aqueous [Ce(C2H4NO2)2(OH)(H2O)3], dodecahedral, doublet, ligand bound by 2 amine N and 2 carboxyl O; ligand, in any protonation state: glycinate by B3LYP-D4/C-PCM with no outer waters → shortest bond length from Ce to the ligand's carboxyl O 2.451 Å, longest bond length from Ce to the ligand's carboxyl O 2.485 Å, shortest bond length from Ce to the ligand's amine N 2.670 Å, longest bond length from Ce to the ligand's amine N 2.691 Å, bond length from Ce to hydroxide 2.321 Å, shortest bond length from Ce to water 2.628 Å
[Ce(C7H5O2)(H2O)7]²⁺ in aqueous solution, capped square antiprismatic, doublet, ligand bound by 2 carboxyl O; ligand, in any protonation state: benzoate by B3LYP-D4/C-PCM with no outer waters → shortest bond length from Ce to the ligand's carboxyl O 2.534 Å, longest bond length from Ce to the ligand's carboxyl O 2.564 Å, shortest bond length from Ce to water 2.592 Å, longest bond length from Ce to water 2.626 Å